We ran Tersoff (force field) on hexagonal SiGe (space group P$\bar{6}$m2) and found that its lowest optical phonon at the zone centre (negative if imaginary) is 84.63 cm⁻¹.